Calculated properties

Within rev-vdW-DF2 with HSE06 band edges, the point defect Si$_{Hf}$ in HfZrO$_{4}$ (No. 2) (an ordered alloy, with the pure elements as reservoirs) (remark: not checked against measurements) is found to have a defect formation energy with E$_{F}$ halfway between the VBM and CBM of 4.56 eV and an equilibrium charge state for a mid-gap Fermi level of 0.00 e.
Within r²SCAN with HSE06 band edges, interstitial H in 3C-SiC (F-43m) (with the pure elements as reservoirs) (remark: not checked against measurements) is found to have a defect formation energy with E$_{F}$ halfway between the VBM and CBM of 1.68 eV and an equilibrium charge state for a mid-gap Fermi level of 1 e.
The point defect O$_{As}$ in zinc-blende GaAs (No. 216) (with the pure elements as reservoirs) was studied in HSE06 (remark: not checked against measurements), where its defect formation energy with E$_{F}$ halfway between the VBM and CBM equals -0.19 eV, its equilibrium charge state for a mid-gap Fermi level equals 1 e, its formation energy at the VBM for charge state +1 equals -0.87 eV and its formation energy at the VBM for charge state -1 equals 1.06 eV.
Within HSE06, the point defect Sb$_{Sn}$ in Zn$_{2}$SnO$_{4}$ (No. 91) (with the pure elements as reservoirs) (remark: not checked against measurements) is found to have a defect formation energy with E$_{F}$ halfway between the VBM and CBM of -0.23 eV, an equilibrium charge state for a mid-gap Fermi level of 1 e and a formation energy at the VBM for charge state +1 of -1.89 eV.
The point defect Er$_{Zn}$ in ZnInGaO$_{4}$ (No. 160) (with the pure elements as reservoirs) was studied in rev-vdW-DF2 with HSE06 band edges (remark: the guest's 4f shell is frozen; not checked against measurements), where its defect formation energy with E$_{F}$ halfway between the VBM and CBM equals -5.10 eV and its equilibrium charge state for a mid-gap Fermi level equals 1 e.
Within r²SCAN with HSE06 band edges, the point defect Mn$_{i}$ in monoclinic HfO$_{2}$ (with the pure elements as reservoirs) (remark: a lower state may be missing; not checked against measurements) is found to have a defect formation energy with E$_{F}$ halfway between the VBM and CBM of 1.25 eV and an equilibrium charge state for a mid-gap Fermi level of 2 e.
Within r²SCAN with HSE06 band edges, the point defect S$_{O}$ in Pb$_{2}$ZrTiO$_{6}$ (No. 160) (on the 9b site with 1 Ti + 1 Zr neighbours at a mean 2.05 Å, with the pure elements as reservoirs) (remark: not checked against measurements) is found to have a defect formation energy with E$_{F}$ halfway between the VBM and CBM of 3.47 eV and an equilibrium charge state for a mid-gap Fermi level of 0.00 e.
Within HSE06, the point defect Co$_{Ga}$ in zinc-blende GaSb (with the pure elements as reservoirs) (remark: an unsure finite-size correction; a hybrid suits this metal reservoir poorly; not checked against measurements) is found to have a defect formation energy with E$_{F}$ halfway between the VBM and CBM of 0.54 eV, an equilibrium charge state for a mid-gap Fermi level of -1 e, a formation energy at the VBM for charge state 0 of 0.92 eV and a formation energy at the VBM for charge state -1 of 0.98 eV.
Within r²SCAN with HSE06 band edges, Si on O's site in cubic SrTiO3 (Pm-3m) (with the pure elements as reservoirs) (remark: the perfect host is probably unstable at 0 K; an unsure finite-size correction; not checked against measurements) is found to have a defect formation energy with E$_{F}$ halfway between the VBM and CBM of 0.87 eV and an equilibrium charge state for a mid-gap Fermi level of 6 e.
The point defect Ge$_{Ti}$ in anatase TiO$_{2}$ (No. 141) (with the pure elements as reservoirs) was studied in rev-vdW-DF2 with HSE06 band edges (remark: not checked against measurements), where its defect formation energy with E$_{F}$ halfway between the VBM and CBM equals 4.75 eV and its equilibrium charge state for a mid-gap Fermi level equals 0.00 e.
Within rev-vdW-DF2 with HSE06 band edges, the point defect P$_{O}$ in α-SnO (with the pure elements as reservoirs) (remark: an unsure finite-size correction; not converged with the cell's size; not checked against measurements) is found to have a defect formation energy with E$_{F}$ halfway between the VBM and CBM of 4.97 eV and an equilibrium charge state for a mid-gap Fermi level of -1 e.
The point defect Be$_{Zr}$ in ZrO$_{2}$ (No. 137) (with the pure elements as reservoirs) was studied in rev-vdW-DF2 with HSE06 band edges (remark: not checked against measurements), where its defect formation energy with E$_{F}$ halfway between the VBM and CBM equals 5.30 eV and its equilibrium charge state for a mid-gap Fermi level equals -2 e.
Ag on Cd's site in wurtzite CdS (P63mc) (with the pure elements as reservoirs) was studied in r²SCAN+rVV10 with HSE06 band edges (remark: not checked against measurements), where its defect formation energy with E$_{F}$ halfway between the VBM and CBM equals 2.10 eV and its equilibrium charge state for a mid-gap Fermi level equals -1 e.
The point defect Si$_{i}$ in ferroelectric LiTaO$_{3}$ (No. 161) (with the pure elements as reservoirs) was studied in r²SCAN with HSE06 band edges (remark: a lower state may be missing; the guest may have taken a host atom's site; not checked against measurements), where its defect formation energy with E$_{F}$ halfway between the VBM and CBM equals -3.72 eV and its equilibrium charge state for a mid-gap Fermi level equals 4 e.
An Er-on-B substitution in h-BN (Δμ_i = 0 for all elements, relative to the elemental phases) was studied in HSE06 (remark: the guest's 4f shell is frozen; not checked against measurements), where its defect formation energy with E$_{F}$ halfway between the VBM and CBM equals 3.73 eV, its equilibrium charge state for a mid-gap Fermi level equals 0.00 e, its formation energy at the VBM for charge state +1 equals 3.13 eV, its formation energy at the VBM for charge state 0 equals 3.73 eV and its formation energy at the VBM for charge state -1 equals 8.85 eV.
The point defect W$_{Mg}$ in tetragonal MgF$_{2}$ (with the pure elements as reservoirs) was studied in HSE06 (remark: a hybrid suits this metal reservoir poorly; not checked against measurements), where its defect formation energy with E$_{F}$ halfway between the VBM and CBM equals 6.10 eV, its equilibrium charge state for a mid-gap Fermi level equals 1 e, its formation energy at the VBM for charge state +4 equals -4.49 eV, its formation energy at the VBM for charge state +3 equals -4.12 eV, its formation energy at the VBM for charge state +2 equals -2.40 eV and its formation energy at the VBM for charge state +1 equals 1.36 eV.
Within HSE06, the point defect S$_{O}$ in tetragonal GeO$_{2}$ (with the pure elements as reservoirs) (remark: not checked against measurements) is found to have a defect formation energy with E$_{F}$ halfway between the VBM and CBM of 5.50 eV, an equilibrium charge state for a mid-gap Fermi level of 0.00 e, a formation energy at the VBM for charge state +2 of 3.19 eV, a formation energy at the VBM for charge state +1 of 4.20 eV and a formation energy at the VBM for charge state 0 of 5.50 eV.
The point defect Ti$_{Y}$ in YAG (Y$_{3}$Al$_{5}$O$_{12}$) (No. 230) (with the pure elements as reservoirs) was studied in rev-vdW-DF2 with HSE06 band edges (remark: not checked against measurements), where its defect formation energy with E$_{F}$ halfway between the VBM and CBM equals 2.74 eV and its equilibrium charge state for a mid-gap Fermi level equals 1 e.
Fe on Si's site in Si2ON2 (Cmc21) (with the pure elements as reservoirs) was studied in HSE06 (remark: a hybrid suits this metal reservoir poorly; not checked against measurements), where its defect formation energy with E$_{F}$ halfway between the VBM and CBM equals 3.38 eV, its equilibrium charge state for a mid-gap Fermi level equals -1 e, its formation energy at the VBM for charge state +1 equals 5.36 eV, its formation energy at the VBM for charge state 0 equals 5.56 eV, its formation energy at the VBM for charge state -1 equals 6.67 eV and its formation energy at the VBM for charge state -2 equals 11.32 eV.
Pb on Mo's site in 2H-MoS2 (P63/mmc) (with the pure elements as reservoirs) was studied in r²SCAN+rVV10 with HSE06 band edges (remark: not checked against measurements), where its defect formation energy with E$_{F}$ halfway between the VBM and CBM equals 6.45 eV and its equilibrium charge state for a mid-gap Fermi level equals -1 e.
Within HSE06, Ti on Be's site in wurtzite BeO (P63mc) (with the pure elements as reservoirs) (remark: a hybrid suits this metal reservoir poorly; not checked against measurements) is found to have a defect formation energy with E$_{F}$ halfway between the VBM and CBM of 3.15 eV, an equilibrium charge state for a mid-gap Fermi level of 1 e, a formation energy at the VBM for charge state +2 of -4.91 eV, a formation energy at the VBM for charge state +1 of -1.63 eV, a formation energy at the VBM for charge state 0 of 3.77 eV and a formation energy at the VBM for charge state -1 of 12.02 eV.
The point defect In$_{Mo}$ in 2H-MoSe$_{2}$ (No. 194) (with the pure elements as reservoirs) was studied in HSE06 (remark: a hybrid suits this metal reservoir poorly; not checked against measurements), where its defect formation energy with E$_{F}$ halfway between the VBM and CBM equals 4.32 eV, its equilibrium charge state for a mid-gap Fermi level equals -1 e, its formation energy at the VBM for charge state 0 equals 4.51 eV, its formation energy at the VBM for charge state -1 equals 5.03 eV and its formation energy at the VBM for charge state -2 equals 6.15 eV.
Bi on Al's site in InAl7N8 (Cm) (an ordered alloy, on the 2a site with 4 N neighbours at a mean 1.91 Å, with the pure elements as reservoirs) was studied in r²SCAN with HSE06 band edges (remark: not checked against measurements), where its defect formation energy with E$_{F}$ halfway between the VBM and CBM equals 6.88 eV and its equilibrium charge state for a mid-gap Fermi level equals 0.00 e.
Within rev-vdW-DF2 with HSE06 band edges, the point defect N$_{i}$ in zinc-blende ZnSe (No. 216) (with the pure elements as reservoirs) (remark: a lower state may be missing; not checked against measurements) is found to have a defect formation energy with E$_{F}$ halfway between the VBM and CBM of 3.64 eV and an equilibrium charge state for a mid-gap Fermi level of 0.00 e.